{"formula": "SiC (silicon carbide)", "sg": "P63mc", "case": "interstitial N at the threading edge (a-type) dislocation, 4H, Burgers vector b = 1/3⟨11-20⟩, dislocation line ∥ [0001], (1-100) glide plane, most stable core found, one defect every 10.1 Å along the dislocation", "xc": "DFT (r2SCAN)", "remark": "this method missed its lab check in Si; the clean core has a lower form, which was corrected for; may not be converged with the cell's size; a better reconstructed core would probably bind less", "binding energy to the dislocation (positive if they attract, charge 0) [eV]": 7.10, "binding energy to the dislocation (positive if they attract, charge -1) [eV]": 7.42}